## GST-124 (GeSb2Te4), ultrathin sheet, +2% uniaxial strain along a shortest lattice vector, other dimensions held
HSE06@PBE results
calculated bandgap: 1.04 eV

## ordered In0.5Al0.5Bi [#160]
PBEsol results
calculated bandgap: 0.00 eV

## HfN2Nb [#187], at 15 GPa
r2SCAN results
calculated bandgap: 0.00 eV

## ordered Hf0.5Ti0.5O2 [#109], at 15 GPa
r2SCAN results
calculated bandgap: 2.93 eV
experimental value: Hf0.5Ti0.5O2 (orthorhombic, Pbcn): optical gap = 3.42 eV (film, as deposited, indirect allowed transition, XPS Hf:Ti 0.48:0.52, optical absorption)

## GeSi11 [#8], +3.6% biaxial strain in the (001) plane
GW (G0W0@PBEsol) results
calculated bandgap: 0.55 eV

## perovskite AlNTi3, +1.5% biaxial strain in the (001) plane, other dimensions held
HSE03 results
calculated bandgap: 0.00 eV

## AgAl3 [#123], -3% biaxial strain in the (001) plane, other dimensions held
PBEsol results
calculated bandgap: 0.00 eV

## N8NbZr7 [#12]
rSCAN results
calculated bandgap: 0.00 eV